Simulation summary

Y4ZrIr2 [C2/c] by DFT-r2SCAN -> G 24 GPa, Young's modulus E 65 GPa
Ba3ScRuO6 [R-3c] by DFT-r2SCAN -> G 49 GPa, Young's modulus E 128 GPa